Calculated properties

## ScVO4 (space group Cmcm)
PET-MAD-S 1.6+D3(BJ) (machine-learned potential) results
arithmetic mean of the Voigt and Reuss shear moduli: 49.47 GPa
Young's modulus E in the Hill approximation: 125.3 GPa
Poisson's ratio (Voigt–Reuss–Hill average): 0.267
aggregate compressional wave velocity V_P: 6.735 km s⁻¹
transverse elastic wave velocity in the polycrystal: 3.800 km s⁻¹
Θ_D (elastic): 536.4 K

## MoRu7 (space group Cmm2, no. 35)
PET-OMat-S (machine-learned potential) results
arithmetic mean of the Voigt and Reuss shear moduli: 156.9 GPa
Young's modulus E in the Hill approximation: 397.6 GPa
Poisson's ratio (Voigt–Reuss–Hill average): 0.267
aggregate compressional wave velocity V_P: 6.429 km s⁻¹
transverse elastic wave velocity in the polycrystal: 3.627 km s⁻¹
Θ_D (elastic): 498.6 K

## La2CuAl3 (space group P3m1, no. 156)
MACE-MPA-0 (machine-learned potential) results
arithmetic mean of the Voigt and Reuss shear moduli: 35.54 GPa
Young's modulus E in the Hill approximation: 86.86 GPa
elastic stiffness constant C11: 136.7 GPa
elastic stiffness constant C12: 39.67 GPa
elastic stiffness constant C13: 36.75 GPa
elastic stiffness constant C33: 44.77 GPa

## Ag2CdSnBr6 (space group R3, no. 146)
PET-MAD-S 1.6 (machine-learned potential) results
arithmetic mean of the Voigt and Reuss shear moduli: 6.63 GPa
Young's modulus E in the Hill approximation: 18.68 GPa
elastic stiffness constant C11: 44.06 GPa
elastic stiffness constant C12: 29.33 GPa
elastic stiffness constant C13: 30.38 GPa
elastic stiffness constant C33: 41.55 GPa

## CaSiF6 (space group Fm-3m, no. 225)
SevenNet-0 (machine-learned potential) results
arithmetic mean of the Voigt and Reuss shear moduli: 25.34 GPa
Young's modulus E in the Hill approximation: 66.72 GPa
elastic stiffness constant C11: 149.9 GPa
elastic stiffness constant C12: 16.05 GPa
elastic stiffness constant C44: 11.40 GPa
Poisson's ratio (Voigt–Reuss–Hill average): 0.317

## half-Heusler HfPtGe (space group F-43m)
PET-MAD-S 1.6 (machine-learned potential) results
arithmetic mean of the Voigt and Reuss shear moduli: 54.25 GPa
Young's modulus E in the Hill approximation: 145.7 GPa
elastic stiffness constant C11: 201.9 GPa
elastic stiffness constant C12: 130.3 GPa
elastic stiffness constant C44: 71.65 GPa
Poisson's ratio (Voigt–Reuss–Hill average): 0.343

## Sn4S6TeSe (space group P3m1, no. 156)
rVV10 results
arithmetic mean of the Voigt and Reuss shear moduli: 18.31 GPa
Young's modulus E in the Hill approximation: 46.59 GPa
highest phonon frequency at q = 0 for the cell used in the calculation: 287.1 cm⁻¹
E_mix (ref. Sn2S3Se and Sn2S3Te, both P-3m1): 2.783 meV atom⁻¹
Poisson's ratio (Voigt–Reuss–Hill average): 0.272

## Mg4Sb2O (space group I4/mmm, no. 139)
PBEsol results
arithmetic mean of the Voigt and Reuss shear moduli: 32.62 GPa
Young's modulus E in the Hill approximation: 84.15 GPa
elastic stiffness constant C11: 116.0 GPa
elastic stiffness constant C12: 27.99 GPa
elastic stiffness constant C13: 49.46 GPa

## Cs4H4TeS3 (space group Cm, no. 8)
r2SCAN results
arithmetic mean of the Voigt and Reuss shear moduli: 5.17 GPa
Young's modulus E in the Hill approximation: 13.63 GPa
Poisson's ratio (Voigt–Reuss–Hill average): 0.319
aggregate compressional wave velocity V_P: 2.351 km s⁻¹
transverse elastic wave velocity in the polycrystal: 1.212 km s⁻¹

## CsIrSe2 (space group P63/mmc, no. 194)
PET-MAD-S 1.6 (machine-learned potential) results
arithmetic mean of the Voigt and Reuss shear moduli: 30.23 GPa
Young's modulus E in the Hill approximation: 77.67 GPa
elastic stiffness constant C11: 120.8 GPa
elastic stiffness constant C12: 46.70 GPa
elastic stiffness constant C13: 36.46 GPa
elastic stiffness constant C33: 76.69 GPa

## CsZnP (space group P63/mmc, no. 194)
LDA results
arithmetic mean of the Voigt and Reuss shear moduli: 28.39 GPa
Young's modulus E in the Hill approximation: 69.94 GPa
elastic stiffness constant C11: 108.6 GPa
elastic stiffness constant C12: 33.23 GPa
elastic stiffness constant C13: 12.49 GPa

## Ta2FeCoCu4 (space group Cmmm)
EAM (force field) results
arithmetic mean of the Voigt and Reuss shear moduli: 52.53 GPa
Young's modulus E in the Hill approximation: 141.9 GPa
Poisson's ratio (Voigt–Reuss–Hill average): 0.350
aggregate compressional wave velocity V_P: 4.348 km s⁻¹
transverse elastic wave velocity in the polycrystal: 2.088 km s⁻¹
Θ_D (elastic): 300.4 K